Calculated properties

At the r2SCAN meta-GGA level, L12 TaCo3 shows a mass density of 12.54 g cm⁻³ and a density of states at the Fermi level of 0.67 per eV per atom. In experiments on it, the density is 12.25 g/cm³ (α, Cu3Au type, X-ray density, metastable phase, X-ray diffraction).
At the rev-vdW-DF2 level, RbHSO4·H2O (P1) shows a formation enthalpy of -1.43 eV per atom.
At the r2SCAN meta-GGA level, Cs2HgHfO4 (P4/mmm, No. 123) shows a mass density of 7.79 g cm⁻³ and an E_coh of 4.49 eV per atom.
At the DFT (PBE) level, barium chloroiodide (BaICl) (Pnma, No. 62) shows a cell volume per atom of 35.7 Å^3/atom.